First-principles data

[transition-state theory on optB88-vdW//r2SCAN+rVV10] methylated amorphous SiO2 with 2.8 Si-CH3/nm² and 1.4 OH/nm² (model of SiOCH), trimethylamine adsorbed, 1.45 nm² cell, gas at 10 Pa (remark: not checked against measurements; one patch of a glass that a learned potential made; the slab may have a lower form): log10(equilibrium coverage) of the molecularly adsorbed species at 250 °C, as a fraction of sites and with reactions neglected = -3.8